{"compound": "Li₂Rb₂OBr₂", "space_group": "I4/mmm, tetragonal", "method": "BLYP+D3", "remark": "without LO-TO splitting", "maximum zone-center phonon frequency (no LO-TO splitting) [cm-1]": 403}
{"compound": "CaScCu2Sn2", "space_group": "P-3m1", "method": "MACE-MPA-0 (machine-learned potential)", "elastic stiffness constant C44 [GPa]": 29.63, "ν (Hill average)": 0.249, "longitudinal sound velocity vl (polycrystalline) [km s⁻¹]": 4.230, "polycrystalline transverse sound velocity [km s⁻¹]": 2.445, "θD from elastic constants [K]": 289.5}